crystal & space group & system & theory & remark & result \\
\hline
GeLa₃Pd₃ & - & thin (010)-oriented layer, about 9 Å thick (on the ordered crystal's own axes), with Y for the outermost La & DFT-PBEsol & - & density of states within about 0.2 eV of the Fermi energy 0.725 states/eV per atom \\
Al₃Ge₂MnY₃ & P-62m & - & optB88-vdW & not the ground state & density of states within about 0.2 eV of the Fermi energy 0.569 states/eV per atom; degree of spin polarisation around EF -59.13 %; maximum local spin moment 2.104 μB \\
LiO₂Yb & - & thin (001)-oriented layer, about 7 Å thick, with Y for the outermost Yb & WC & - & density of states within about 0.2 eV of the Fermi energy 1.108 states/eV per atom \\
La5AgZn4 & P4/mmm & - & DFT-HSE06 & - & density of states within about 0.2 eV of the Fermi energy 0.824 states/eV per atom \\
Ta₅W₂ & R-3m & - & r2SCAN+rVV10 & - & density of states within about 0.2 eV of the Fermi energy 0.910 states/eV per atom \\
Co₂Ga₄IrNi & R-3m & (11-20) slab, 10.3 Å film & DFT-r2SCAN & - & density of states within about 0.2 eV of the Fermi energy 0.357 states/eV per atom; degree of spin polarisation around EF -7.65 %; maximum local spin moment 1.505 μB \\
La₂Mg₂NSb₂ & I4/mmm & (100) slab, 9.1 Å film & DFT-PBEsol & - & density of states within about 0.2 eV of the Fermi energy 0.453 states/eV per atom \\
FeLaP₂Ru & I-4m2 & (100) slab, 7.8 Å film & DFT-PBEsol & - & density of states within about 0.2 eV of the Fermi energy 0.849 states/eV per atom \\
Ca3Pd2In3Ge & P-62m & (10-10) surface, 13.1 Å film & DFT-r2SCAN & - & density of states within about 0.2 eV of the Fermi energy 0.352 states/eV per atom \\
GeIr₂LaP & P4/nmm & (100) slab, 6.2 Å film & DFT-PBEsol & - & density of states within about 0.2 eV of the Fermi energy 0.649 states/eV per atom \\
InSbTe₄ & C2/m & (010) slab, 8.6 Å film & DFT-r2SCAN & - & density of states within about 0.2 eV of the Fermi energy 0.433 states/eV per atom \\
Y6BSe3S2 & C2/m & (010) surface, 17.6 Å film & MVS & - & density of states within about 0.2 eV of the Fermi energy 0.376 states/eV per atom \\
Fe3As & P63/mmc & (10-10) surface, 4.3 Å film & DFT-r2SCAN & - & density of states within about 0.2 eV of the Fermi energy 0.593 states/eV per atom; degree of spin polarisation around EF -16.82 %; maximum local spin moment 2.862 μB \\
BaCu₂Rh & R3m & (11-20) slab, 6.4 Å film & DFT-PBEsol & - & density of states within about 0.2 eV of the Fermi energy 0.585 states/eV per atom \\
NiAg2Al4 & I4mm & (100) surface, 4.3 Å film & DFT-PBEsol & - & density of states within about 0.2 eV of the Fermi energy 0.477 states/eV per atom \\
CuInMgTi & - & thin (110)-oriented layer, about 11 Å thick, with Ga for the outermost In & DFT-HSE06 & - & density of states within about 0.2 eV of the Fermi energy 0.360 states/eV per atom; degree of spin polarisation around EF 8.52 %; maximum local spin moment 1.098 μB \\
AlCuV & P4/nmm & - & DFT-PBEsol & - & density of states within about 0.2 eV of the Fermi energy 0.543 states/eV per atom; Hill shear modulus 78.43 GPa; Young's modulus (Voigt–Reuss–Hill average) 200.7 GPa; elastic tensor component C11 212.8 GPa; elastic tensor component C12 137.4 GPa; elastic tensor component C13 106.4 GPa \\
AgMg₆Pt₂ & P-3m1 & (10-10) slab, 15.9 Å film & DFT-r2SCAN & - & density of states within about 0.2 eV of the Fermi energy 0.323 states/eV per atom \\
MoRhZr₂ & Fm-3m & (110) slab, 9.2 Å film & rev-vdW-DF2 & - & density of states within about 0.2 eV of the Fermi energy 1.050 states/eV per atom \\
CoIr₂Ru₃ & P-3m1 & (10-10) slab, 9.2 Å film & r2SCAN+rVV10 & - & density of states within about 0.2 eV of the Fermi energy 1.143 states/eV per atom; degree of spin polarisation around EF -5.16 %; maximum local spin moment 1.994 μB \\
Cu₂Pt & - & thin (001)-oriented layer, about 11 Å thick, with Ag for the outermost Cu & DFT-r2SCAN & doubtful & density of states within about 0.2 eV of the Fermi energy 0.451 states/eV per atom \\
Ca₃In₄Ni₄ & - & thin (001)-oriented layer, about 8 Å thick (on the ordered crystal's own axes), with Tl for the outermost In & DFT (LDA) & - & density of states within about 0.2 eV of the Fermi energy 0.762 states/eV per atom \\
Ga₁₂Mg & Im-3 & (001) slab, 11.6 Å film & DFT-PBEsol & - & density of states within about 0.2 eV of the Fermi energy 0.426 states/eV per atom \\
Fe2NiAs & I4/mmm & (100) surface, 5.2 Å film & DFT-r2SCAN & - & density of states within about 0.2 eV of the Fermi energy 0.630 states/eV per atom; degree of spin polarisation around EF -59.25 %; maximum local spin moment 3.158 μB \\
Hf2TaNi & P4/mmm & - & DFT-r2SCAN & - & density of states within about 0.2 eV of the Fermi energy 0.711 states/eV per atom; average electron speed at the Fermi level 3.172 10⁵ m/s \\
CaCu₄Zn₄ & - & thin (101)-oriented layer, about 11 Å thick (on the ordered crystal's own axes), with Li for the outermost Cu & DFT-PBEsol & - & density of states within about 0.2 eV of the Fermi energy 0.459 states/eV per atom \\
Al₃FeRh₂ & P4/mmm & (101) slab, 8.3 Å film & WC & - & density of states within about 0.2 eV of the Fermi energy 0.555 states/eV per atom; degree of spin polarisation around EF -46.94 %; maximum local spin moment 1.744 μB \\
BaIn₃Pt & P4/nmm & (100) slab, 4.8 Å film & DFT-r2SCAN & doubtful & density of states within about 0.2 eV of the Fermi energy 0.521 states/eV per atom \\
Al₅Ti₂ & C2/m & - & r2SCAN-L & - & density of states within about 0.2 eV of the Fermi energy 0.578 states/eV per atom \\
Ti2PtAgAl2 & P-6m2 & (11-20) surface, 6.6 Å film & DFT-HSE06 & - & density of states within about 0.2 eV of the Fermi energy 0.665 states/eV per atom \\
FeMnSi₂Y & I-4m2 & (100) slab, 5.8 Å film & mBEEF & - & density of states within about 0.2 eV of the Fermi energy 0.566 states/eV per atom; degree of spin polarisation around EF 8.15 %; maximum local spin moment 3.439 μB \\
CrCo5 & Amm2 & (010) surface, 3.7 Å film & DFT-PBEsol & doubtful & density of states within about 0.2 eV of the Fermi energy 1.401 states/eV per atom; degree of spin polarisation around EF -53.04 %; maximum local spin moment 1.904 μB \\